V_O + 2 F near the a-HfO₂/a-InGa₃Zn₂O₈ interface, 5.8 Å into the amorphous HfO2 from interface 1; DFT (r2SCAN) (remark: one site in one model; a lower structure may be missing; not checked against measurements); Eb (positive = bound) vs. 2 isolated interstitial F atoms 4.0 Å into a-HfO₂, EF at the VBM of a-InGa₃Zn₂O₈: 1.50 eV